orthorhombic tin antimonide SnSb3 (Pmm2), neutral missing tin atom (VSn), 32 atoms per supercell by r²SCAN -> average DOS within approximately ±0.4 eV of the Fermi level 0.368 states/eV per atom